{"formula": "Be-substituted polar orthorhombic HfO2 with Be on 3.12% of cation sites and 1.56% of the O sites vacant to compensate it", "case": "cell relaxed to zero stress, single Hf31BeO63 SQS, all units switched together through Pbcm, oxygen penetrating the cation planes", "xc": "HSE06 on r2SCAN+rVV10 geometries", "calculated E_g (at the transition state) [eV]": 4.9}
{"formula": "rutile-type TiO2 with 1 Ge substituted for Ti per 8 formula units", "case": "(001) epitaxial film at a biaxial misfit strain of -2%, C2/m phase", "xc": "HSE06 on r2SCAN+rVV10 geometries", "remark": "not checked against measurements", "calculated E_g [eV]": 3.5}
{"formula": "tetragonal (P42/nmc) HfO2", "case": "clamped to the polar phase's (101) plane at -1% biaxial strain, in its own lowest orientation", "xc": "r²SCAN", "remark": "not checked against measurements", "calculated E_g [eV]": 5.2}
{"formula": "tetragonal (P42/nmc) ZrO2 with Ge on 6.25% of the cation sites", "case": "clamped to the polar phase's (001) plane at 0% biaxial strain, in its own lowest orientation, one quasi-random Zr30Ge2O64 cell", "xc": "r²SCAN", "remark": "not checked against measurements; the tetragonal cell has distorted in this method", "calculated E_g (counting any defect levels) [eV]": 4.8}
{"formula": "monoclinic (P21/c) ZrO2 with In on 3.12% of the cation sites and Nb on 3.12% of the cation sites", "case": "stress-free, one quasi-random Zr30InNbO64 cell", "xc": "HSE06", "remark": "not checked against measurements", "calculated E_g (counting any defect levels) [eV]": 4.6}
{"formula": "Sr-substituted polar orthorhombic HfO2 with Sr on 3.12% of cation sites and 1.56% of the O sites vacant to compensate it", "case": "in-plane cell vectors of the polar phase's (111) plane scaled by +3% biaxial strain, own orientation of lowest energy, one special quasi-random Hf31SrO63 cell", "xc": "PBEsol", "remark": "not checked against measurements", "calculated E_g (counting any defect levels) [eV]": 3.7}
{"formula": "(Ca, Ge)-codoped w-AlN with Ca on 12.5% and Ge on 12.5% of cation sites", "case": "σ = 0, Al36Ca6Ge6N48 SQS (one configuration), homogeneous P reversal, wurtzite → h-BN-like → inverted wurtzite", "xc": "HSE06 on r2SCAN+rVV10 geometries", "calculated E_g (at the transition state) [eV]": 3.0}
{"formula": "(Sr, Ti)-codoped w-AlN with Sr on 12.5% and Ti on 12.5% of cation sites", "case": "zero stress, one Al36Sr6Ti6N48 special quasirandom structure (SQS)", "xc": "HSE06", "remark": "this method missed its lab check", "calculated E_g (counting any defect levels) [eV]": 2.1}